amorphous InGaZnO4 of low density (4.75 g/cm³), O atom (bonded to 2 In and 1 Ga; 2.92 Å from the defect) at interstitial H (charge +1; as a hydroxyl; nearest metals In at 2.5 Å, In at 2.5 Å, Zn at 2.6 Å, In at 2.7 Å and In at 2.7 Å) | DFT (r2SCAN) (remark: not checked against measurements; a learned potential made the glass; without the cell's charged background, about 0.2 eV higher per unit of positive charge; with the core hole its sign may differ) | initial-state ΔBE(O 1s) vs. the O mean in the defect-free film 0.23 eV | O 1s BE shift (initial state only, same atom, defective minus pristine) 0.34 eV
gaseous Rh(allyl)(CO), name: (allyl)(carbonyl)rhodium | B2GP-PLYP-D3(BJ)//ωB97X-D3(BJ) (remark: not checked against measurements) | IE_v 7.80 eV | adiabatic ionization potential 7.65 eV | vertical electron affinity 0.72 eV | electron affinity (adiabatic) 0.96 eV | E(neutral) − E(anion) at the anion's equilibrium geometry 1.17 eV
gas-phase dissociative ionization e⁻ + isoprene → CH3C(CH2)CHCH⁺ (rearranged) + H + 2 e⁻, parent molecule: 2-methyl-1,3-butadiene | r2SCAN-D4//ωB97X-D3(BJ) | reaction threshold energy from thermochemistry at 0 K 11.41 eV
amorphous In-Ga-O with In:Ga = 1:5, H atom (neighbours Ga at 1.53 Å (which has 3 O); nearest O at 2.23 and 2.44 Å) at an O vacancy holding one H (charge +1; as H on metal; the missing O was bonded to 3 Ga; nearest metals Ga at 2.0 Å, Ga at 2.2 Å, Ga at 2.7 Å, Ga at 3.0 Å and Ga at 3.3 Å) | HSE06 on r2SCAN geometries (remark: such values missed their lab check, which had only other elements; a learned potential made the glass; includes a lasting rearrangement of the glass) | C_Q(²H) 0.077 MHz | EFG tensor asymmetry 0.17
N2O on clean monoclinic ZrO2(-111), non-dissociative adsorption, θ = 0.75 nm⁻² | r2SCAN+rVV10 | adsorption energy (negative if bound) -0.54 eV
zinc-blende indium phosphide, interstitial phosphorus, charge +2, spin 1/2, about C3v symmetry, nucleus: P with 4 In at 2.50 to 2.57 Å, 4.93 Å from the atom with the most spin, mean of 3 alike | hybrid DFT (HSE06) (remark: this charge is never the stable one) | integrated spin magnetization in the atom's Voronoi volume 0.011 electrons | N_s↑ − N_s↓ in the atom's PAW sphere 0.001 electrons | site-projected net spin of p character (PAW sphere) 0.006 electrons
an NbOI2-type monolayer of NbOCl2, at +2% biaxial strain, relaxed from a polar start | DFT (r2SCAN) (remark: not checked against measurements) | VB edge position relative to E_vac on the upper side -6.178 eV | CBM energy referenced to the top-surface vacuum level -4.957 eV
adlayer of RuCp on Ru(10-15), slab area 1.35 × 10⁻¹⁴ cm² per cell | rev-vdW-DF2 | work function Φ at 3.0 nm⁻² 3.80 eV | q_Bader per adsorbate (average, 3.0 nm⁻²) -0.04 e | work function Φ at 4.4 nm⁻² 3.83 eV | q_Bader per adsorbate (average, 4.4 nm⁻²) -0.07 e
PdAl in P2_13, interstitial chlorine | RPBE (remark: not checked against measurements; a host atom left its site as it relaxed; may not be converged with the cell's size) | ΔE_f relative to the most stable Cl site (Pd-rich limit set by E_f = 0 for a native defect) 2.93 eV | ΔE_f relative to the most stable Cl site (Al-rich limit set by E_f = 0 for a native defect) 2.80 eV | formation energy above that of the most favorable Cl site, for chemical potentials at the middle of their allowed range 2.20 eV
clean W(100), one impact of a neutral 25 eV He atom, target at 0 K, bombarded at normal incidence, line of incidence 0.81 Å from W in the surface plane and 1.67 Å from W 1.5 Å beneath it, depth zero at the highest host atom, negative on the vacuum side | r2SCAN molecular dynamics (remark: one trajectory, not a mean) | depth of the impinging particle after 48 fs of simulation time -3.68 Å
wurtzite GaN with Mg on 4.17% of the cation sites and Si on 4.17% of the cation sites, stress-free, one quasi-random Ga44Mg2Si2N48 cell | DFT (PBEsol) (remark: not checked against measurements) | kt² 1.6 %
thermal atomic layer deposition of Al3Ti from Ti(CH3)Cl3 followed by AlH(CH3)2 on the Al-terminated Al3Ti(110) surface, doses: 10 Pa for 2 s then 100 Pa for 10 s, with 5 s purges | a mean-field microkinetic model on optB88-vdW//rev-vdW-DF2 (worse than guessing on published processes) (remark: this model missed its lab check; the model has no sink for the precursor's carbon, so any that stays limits growth; saturation is unsure, as dense layers rebuild the surface; the cycles deposit an excess of the co-reactant's metal, off the film's composition, with solid C favoured; the amount may depend on the film's assumed reach; the co-reactant alone keeps depositing its own metal) | net growth per cycle (GPC) of Al at 300 °C 290000 atoms/nm² | net growth per cycle (GPC) of Ti at 300 °C 17 atoms/nm²
ordered Hf0.5Zr0.5O2 in P2_1, substitutional magnesium on the hafnium site, chemically ordered alloy | DFT (r2SCAN) | closest magnesium–oxygen distance, charge state +2 2.01 Å | off-centre displacement of the Mg atom at charge +2 0.35 Å
molybdenum in Im-3m, surface step with line direction [1-10] on the (110) plane, non-reconstructed (3 3 -2) vicinal slab, 1 ML step height, 4.7 Å terrace width | LDA on rescaled PBEsol geometries (remark: such dipoles came out smaller than the few measured ones) | step dipole moment per repeat unit (positive when it reduces the work function) 0.356 D
wurtzite aluminum nitride, interstitial nitrogen, charge -2, spin 1/2, about Cs symmetry, nucleus: Al with 4 N at 1.77 to 1.90 Å, 3.1 Å from the atom with the most spin | DD-PBE0 on HSE06 geometries (remark: this charge is never the stable one; the isotropic part lacks core polarization) | isotropic ²⁷Al HFCC -11.9 MHz | ²⁷Al anisotropic hyperfine constant b (A∥ = a + 2b) 1.17 MHz
Se vacancy filled by CN in a freestanding 2H-WSe2 monolayer | r2SCAN+rVV10 (remark: a lower bound, as the guest's own compounds aren't counted; not checked against measurements) | formation energy for q = 0, W-rich, with μ_C set by graphite and μ_N by N2 gas 2.41 eV | formation energy for q = 0, Se-rich, with μ_C set by graphite and μ_N by N2 gas 3.22 eV